Computed values

HfWO5 (space group Pmc21), on the lattice of TiWO5
functional: DFT-PBEsol
calculated smallest direct gap: 0.972 eV